Simulation summary

We ran rev-vdW-DF2 on the reaction SiH2Cl* → SiH2* + Cl* on Ni/Si-terminated NiSi(010) (axes b < a < c) (remark: not checked against measurements) and found that its reaction energy (each species adsorbed separately) is -0.69 eV. When interstitial hydrogen in rhombohedral LaAlO3 (R-3c, no. 167) (in its lowest form at each charge) is calculated with HSE06 (remark: rough, as the host's stress is far from linear; it may have changed its form; not checked against measurements), the change in formation energy at -2% biaxial strain in the (001) plane (charge -1, Fermi level at the valence band top) is 165 meV, the change in formation energy at +2% biaxial strain in the (001) plane (charge -1, Fermi level at the valence band top) is -340 meV and the change in formation energy at +1% strain under uniaxial stress along [100] in the most favourable orientation (charge -1, Fermi level at the valence band top) is -132 meV.